| Crystal | System | Method | Remark | Result |
|---|---|---|---|---|
| SiClF3(ads) → SiF3(ads) + Cl(ads) on Si-terminated Mo3Si(110) | - | harmonic transition-state theory on RPBE//rev-vdW-DF2 | - | log10 of the backward rate constant in s⁻¹ (300 °C, per site at unit coverages) 2.0; log10 of the reaction probability per collision from the gas (300 °C) -11.7 |
| reaction H2* + Br* → HBr* + H* on N-terminated ε-TaN(10-11) | - | harmonic transition-state theory on rev-vdW-DF2 | this method missed its lab check on barriers; the barrier may be too low, as DFT didn't follow the whole path; a reactant or product has no intact minimum | log10 of the backward rate constant in s⁻¹ (300 °C, per site at unit coverages) 3.2 |
| H–H bond cleavage (H2* → 2 H*) on Rh(111) at a Cp precoverage of 1.3 per nm² | cell cross-section 1.57 nm^2 | harmonic transition-state theory on optB88-vdW//rev-vdW-DF2 | the same calculation in rev-vdW-DF2 missed its lab check on clean surfaces' barriers | log10 of the backward rate constant in s⁻¹ (300 °C, per site at unit coverages) 8.4; log10 of the reaction probability per collision from the gas (300 °C, if the layer doesn't block it) 0.0 |
| breakdown of surface-bound CCCHCC to adsorbed CHCC and C2 fragments on (010)-oriented ScSi (Sc/Si surface termination, unit cell edges c < a < b) | - | harmonic transition-state theory on r²SCAN+rVV10//rev-vdW-DF2 | the same calculation in rev-vdW-DF2 missed its lab check on barriers; the program warned about an electronic state | log10 of the backward rate constant in s⁻¹ (300 °C, per site at unit coverages) -0.2 |
| Ti(CH3NCH2)* dissociation to Ti* + CH3NCH2* over Si/Ti-terminated Ti5Si3(0001) | - | harmonic transition-state theory on r²SCAN+rVV10//rev-vdW-DF2 | the same calculation in rev-vdW-DF2 missed its lab check on barriers; run without spin, with rev-vdW-DF2's change with spin added; the program warned about an electronic state | log10 of the backward rate constant in s⁻¹ (300 °C, per site at unit coverages) 9.4 |
| MoOBr4* → MoOBr3* + Br* on the Si-terminated tetragonal MoSi2(112) surface | - | harmonic transition-state theory on r²SCAN+rVV10//rev-vdW-DF2 | the same calculation in rev-vdW-DF2 missed its lab check on barriers; further bonds break past the saddle | log10 of the backward rate constant in s⁻¹ (300 °C, per site at unit coverages) -2.0; log10 of the reaction probability per collision from the gas (300 °C) 0.0 |
| the reaction cyclo[C(CH3)(NCH3)N(CH3)Si]* → SiC(CH3)(NCH3)2* on Ru(10-11) | - | harmonic transition-state theory on rev-vdW-DF2 | this method missed its lab check on barriers; only an estimate, as no saddle converged; further bonds break past the saddle | log10 of the backward rate constant in s⁻¹ (300 °C) 1.3 |
| the reaction SiH3OC(CH3)(CHC(CH3)(O))* → acac* + SiH3* on Cu(111) | acac: acetylacetonate | harmonic transition-state theory on rev-vdW-DF2 | this method missed its lab check on barriers; it probably has a faster way to split | log10 of the backward rate constant in s⁻¹ (300 °C, per site at unit coverages) 7.7; log10 of the reaction probability per collision from the gas (300 °C) -3.0 |
| the reaction CHOH* → COH* + H* on Si-terminated NbSi2(10-12) | - | harmonic transition-state theory on r²SCAN+rVV10//rev-vdW-DF2 | the same calculation in rev-vdW-DF2 missed its lab check on barriers | log10 of the backward rate constant in s⁻¹ (300 °C, per site at unit coverages) 6.2 |
| reaction of Al(N(CH3)2)3* with CuI* to form Al(N(CH3)2)3I* and Cu* on aluminum-terminated θ-CuAl2(001) | - | harmonic transition-state theory on RPBE//rev-vdW-DF2 | the surface itself rearranges; the saddle is only one stage's, and another may be higher; DFT didn't follow the whole path | log10 of the backward rate constant in s⁻¹ (300 °C, per site at unit coverages) 6.4 |
| dissociation of adsorbed PF into adsorbed F and P on the Ni-terminated δ-Ni2Si(100) surface (lattice parameters b < a < c) | - | harmonic transition-state theory on r²SCAN+rVV10//rev-vdW-DF2 | the same calculation in rev-vdW-DF2 missed its lab check on barriers; the surface itself rearranges | log10 of the backward rate constant in s⁻¹ (300 °C, per site at unit coverages) 1.7 |
| SiHN(C(CH3)(NCH3))(CH3)* → Me-amd* + SiH* on the Ni/Si-terminated NiSi(111) surface | Me-amd: N,N'-dimethylacetamidinate | harmonic transition-state theory on rev-vdW-DF2 | this method missed its lab check on barriers; the saddle has no imaginary mode on a rigid slab | log10 of the backward rate constant in s⁻¹ (300 °C, per site at unit coverages) 4.3 |
| surface reaction NH3* + Cl* → NH2* + HCl* on the Al-terminated Al3Ta(110) surface | - | harmonic transition-state theory on rev-vdW-DF2 | this method missed its lab check on barriers | log10 of the backward rate constant in s⁻¹ (300 °C, per site at unit coverages) 9.1 |
| reaction Ni(CH2CHCH2)(Cp)* → Ni(cyclo[CCHCHCHCH])(CH2CHCH2)* + H* on Al/Ni-terminated NiAl(110) precovered with 3.2 I per nm² | cell cross-section 0.94 nm^2 | harmonic transition-state theory on RPBE//rev-vdW-DF2 | the layer rearranges into a higher form than its reference, and a lower one may exist | log10 of the backward rate constant in s⁻¹ (300 °C, per site at unit coverages) 8.8 |
| Mo(NH)Cl3* rearrangement to Mo(HCl)NCl2* over Mo/N-terminated β-Mo2N(001) | - | harmonic transition-state theory on RPBE//rev-vdW-DF2 | a bond is so stretched that an adsorbate may be little more than its pieces; no saddle was found on the path | log10 of the backward rate constant in s⁻¹ (300 °C) 13.1 |
| surface step WBr* + H* → W* + HBr* on a W(110) surface | - | harmonic transition-state theory on RPBE//rev-vdW-DF2 | - | log10 of the backward rate constant in s⁻¹ (300 °C, per site at unit coverages) 9.9 |
| conversion of Al(CH3CH(CH2)CH3)2* and TiBr4* to Al(CH3CH(CH2)CH3)2Br* and TiBr3* on aluminum-terminated γ-TiAl(110) | - | harmonic transition-state theory on RPBE//rev-vdW-DF2 | may include the slab's own magnetism; the program warned about an electronic state; close to its periodic image, so may depend on the cell's size | log10 of the backward rate constant in s⁻¹ (300 °C, per site at unit coverages) 10.3 |
| Al(CH3)2* + RhF6* → Al(CH3)2F* + RhF5* step on the (110) surface of RhAl with mixed Al/Rh termination | - | harmonic transition-state theory on r²SCAN+rVV10//rev-vdW-DF2 | the same calculation in rev-vdW-DF2 missed its lab check on barriers; only an estimate, as no saddle converged | log10 of the backward rate constant in s⁻¹ (300 °C, per site at unit coverages) -25.4 |
| the reaction Co(tmeda)Cl2* → Co(tmeda)Cl* + Cl* on Co/Si-terminated CoSi(100) | tmeda: tetramethylethylenediamine | harmonic transition-state theory on r²SCAN+rVV10//rev-vdW-DF2 | the same calculation in rev-vdW-DF2 missed its lab check on barriers; the slab's lower magnetic state isn't used | log10 of the backward rate constant in s⁻¹ (300 °C, per site at unit coverages) 13.0; log10 of the reaction probability per collision from the gas (300 °C) 0.0 |
| Langmuir-Hinshelwood step hfac* + CH3CH2OH* → Hhfac* + CH3CH2O* on Ir(111) | Hhfac: hexafluoroacetylacetone (enol), hfac: hexafluoroacetylacetonate | harmonic transition-state theory on rev-vdW-DF2 | this method missed its lab check on barriers | log10 of the backward rate constant in s⁻¹ (300 °C, per site at unit coverages) 13.1 |
| step CoCl2(ad) + Al(ad) → AlCl(ad) + CoCl(ad) on the Al/Co termination of CoAl(110) | - | harmonic transition-state theory on rev-vdW-DF2 | this method missed its lab check on barriers; the program warned about an electronic state; the saddle is only one stage's, and another may be higher; DFT didn't follow the whole path | log10 of the backward rate constant in s⁻¹ (300 °C, per site at unit coverages) 2.2 |
| Zn(C2H5)Cl* dissociation into ZnCl* and C2H5* on Mo(110) | - | harmonic transition-state theory on r²SCAN+rVV10//rev-vdW-DF2 | the same calculation in rev-vdW-DF2 missed its lab check on barriers; only an estimate, as no saddle converged; a reactant or product has no intact minimum | log10 of the backward rate constant in s⁻¹ (300 °C, per site at unit coverages) -9.7 |
| AlF2I(ads) → AlFI(ads) + F(ads) on IrAl(110) with mixed Al/Ir termination | - | harmonic transition-state theory on RPBE//rev-vdW-DF2 | - | log10 of the backward rate constant in s⁻¹ (300 °C, per site at unit coverages) 10.7; log10 of the reaction probability per collision from the gas (300 °C) 0.0 |
| the reaction CH3CH2CH3* → CH3CH2CH2* + H* on Ni(111) | - | harmonic transition-state theory on RPBE//rev-vdW-DF2 | - | log10 of the backward rate constant in s⁻¹ (300 °C, per site at unit coverages) 9.7; log10 of the reaction probability per collision from the gas (300 °C) -13.7 |